Simulation summary

## Sc2O2Se (space group P-3m1), on the lattice of Sc2O2S
hybrid DFT (HSE06) results
calculated bandgap energy: 2.38 eV

## NaPVO4 (space group I-4)
DFT (PBEsol) results
electronic density of states near the Fermi level (within about 0.2 eV): 0.708 states/eV per atom
spin polarisation near the Fermi level: 100 %
maximum local spin moment: 2.205 μ_B

## Sc2In2YN5 (space group R3m)
PBEsol0 results
calculated bandgap energy: 2.89 eV

## W2VC3 (space group Cm)
optB86b-vdW results
electronic density of states near the Fermi level (within about 0.2 eV): 0.566 states/eV per atom

## FrKBr2 (space group R-3m)
DFT (r2SCAN) results
CBM effective mass: 0.37 mₑ

## Ti2NiPtGe2 (space group P-4m2)
LC-ωPBE results
calculated bandgap energy: 4.79 eV

## Be4Se3O (space group P-43m)
DFT (r2SCAN) results
hole effective mass (harmonic mean over directions): 0.473 mₑ

## LiCuP2 (space group C2/m)
PET-MAD-S 1.6 (machine-learned potential) results
bulk modulus B: 40 GPa

## TiGaB (space group P-6m2), -1% biaxial strain in the (0001) plane
DFT (PBEsol) results
atomic volume: 11.8 A^3/atom

## LaSb2O4I (space group P4/mmm)
AM05 results
heat of formation: -1.89 eV/atom

## TaRu2Cu (space group Fm-3m)
DFT (r2SCAN) results
calculated bandgap energy: 0.00 eV

## ordered Ba2Mg0.5Cd0.5 (space group P4/mmm)
DFT (r2SCAN) results
atomic volume: 49.0 A^3/atom